Relaxed structures from a DFT study of Sc on Hf's site next to Ta on Hf's site in HfO2 (P21/c)

They can include metastable forms, forms that only their symmetry keeps from distorting, and reference structures, such as a clean host or a free molecule. Many lattices were held, and may come from another functional. Learned potentials proposed many of the starting structures, and made any amorphous part.

A supercell with the defect (46 Hf, 96 O, 1 Sc and 1 Ta atoms, charge -1, net moment 1 μB), relaxed in HSE06:
144
Lattice="-4.2489 10.3633 -5.2169 4.2489 10.3633 5.2169 11.0918 -5.1816 -5.2374" pbc="T T T"
Ta 7.742 5.423 -8.895
O 6.113 6.517 -7.938
O 6.657 3.856 -7.725
O 6.648 9.029 -7.731
O 8.394 6.03 -7.088
O 8.476 0.856 -7.041
O 3.355 6.049 -7.029
O 8.483 11.239 -7.044
Hf 5.087 4.97 -6.76
Hf 5.084 10.151 -6.762
Hf 7.331 2.386 -6.311
Hf 2.183 7.556 -6.304
Hf 7.293 7.554 -6.323
O 9.028 -1.73 -6.035
O 9.022 3.441 -6.024
O 3.905 3.462 -6.024
O -1.193 8.634 -6.037
O 3.908 8.644 -6.033
O 9.025 8.629 -6.05
O 10.852 1.245 -5.352
O 10.85 11.627 -5.356
O 10.871 -3.932 -5.332
O 5.74 1.256 -5.344
O 0.628 6.432 -5.336
O 5.731 6.441 -5.335
O 10.865 6.453 -5.329
O 0.624 11.618 -5.346
O 5.746 11.625 -5.347
O 6.213 3.929 -5.113
O 1.105 9.112 -5.121
O 6.214 9.115 -5.119
O 8.048 1.713 -4.425
O 2.933 6.906 -4.422
O 8.048 6.894 -4.444
O -2.178 12.055 -4.434
O 2.933 12.078 -4.428
O 8.061 12.09 -4.431
Hf 9.768 2.824 -4.171
Hf 9.775 7.969 -4.165
Hf 9.769 -2.382 -4.148
Hf 4.651 2.809 -4.147
Hf -0.479 8.019 -4.122
Hf 4.649 7.995 -4.146
Hf -0.462 13.164 -4.133
Hf 4.644 13.167 -4.143
Hf 9.788 13.199 -4.147
Hf 6.874 0.219 -3.709
Hf 11.986 0.222 -3.716
Hf 1.75 5.408 -3.694
Hf 6.871 5.4 -3.704
Hf 11.979 5.39 -3.728
Hf 1.737 10.572 -3.684
Hf 6.887 10.586 -3.708
Hf 11.985 10.582 -3.714
Hf 6.869 15.761 -3.696
O -1.681 9.48 -3.453
O 8.591 -0.874 -3.425
O 3.471 4.313 -3.417
O 8.584 4.309 -3.415
O 3.479 9.496 -3.419
O 8.597 9.492 -3.432
O 3.473 14.673 -3.416
O 8.574 14.664 -3.411
O 5.309 1.335 -2.736
O 10.427 1.337 -2.74
O 0.179 6.514 -2.723
O 5.306 6.52 -2.729
O 10.418 6.51 -2.734
O 0.216 11.729 -2.738
O 5.314 11.698 -2.735
O 10.427 11.706 -2.745
O 5.302 16.882 -2.733
O 5.784 -1.336 -2.511
O 0.669 3.847 -2.499
O 5.778 3.849 -2.501
O 10.896 3.852 -2.499
O 0.688 9.02 -2.525
O 5.79 9.029 -2.508
O 10.901 9.022 -2.514
O 0.668 14.223 -2.495
O 5.776 14.21 -2.499
O 2.507 0.872 -1.823
O 7.615 0.872 -1.822
O 2.494 6.059 -1.814
O 7.617 6.059 -1.822
O 12.735 6.054 -1.83
O 2.511 11.237 -1.813
O 7.62 11.235 -1.822
O 2.501 16.416 -1.819
Sc -0.919 10.152 -1.554
Hf 4.221 -0.22 -1.535
Hf -0.893 4.963 -1.526
Hf 4.205 4.968 -1.534
Hf 9.333 4.963 -1.538
Hf 4.218 10.145 -1.538
Hf 9.342 10.149 -1.547
Hf -0.894 15.327 -1.525
Hf 4.211 15.326 -1.526
Hf 1.328 2.371 -1.089
Hf 6.437 2.371 -1.088
Hf 11.56 2.378 -1.095
Hf 11.558 7.549 -1.102
Hf 1.301 7.584 -1.091
Hf 6.441 7.557 -1.093
Hf 1.308 12.718 -1.087
Hf 6.442 12.739 -1.091
Hf 1.33 17.924 -1.081
O 3.04 3.458 -0.807
O 8.152 3.465 -0.807
O 13.278 3.475 -0.81
O 3.048 8.643 -0.809
O 8.16 8.647 -0.817
O 3.036 13.826 -0.803
O 4.878 6.435 -0.122
O 9.986 6.438 -0.127
O 4.878 11.616 -0.122
O 0.242 3.919 0.116
O 5.346 3.921 0.111
O 10.462 3.926 0.108
O 0.275 9.074 0.145
O 5.355 9.105 0.106
O 10.469 9.107 0.096
O 0.235 14.297 0.112
O 5.35 14.285 0.109
O 0.276 19.477 0.112
O 2.077 6.892 0.795
O 7.185 6.901 0.79
O 12.294 6.896 0.784
O 2.084 12.067 0.794
O 7.184 12.081 0.79
O 2.073 17.246 0.791
Hf 3.78 7.989 1.075
Hf 8.902 7.99 1.067
Hf 3.78 13.17 1.074
Hf 6.004 5.397 1.522
Hf 6.007 10.578 1.519
O 2.604 4.3 1.808
O 2.618 9.49 1.812
O 7.726 9.493 1.791
O 2.606 14.664 1.808
O 4.44 6.519 2.489
O 4.444 11.699 2.497
O 4.924 9.031 2.718
Hf 3.361 10.15 3.695
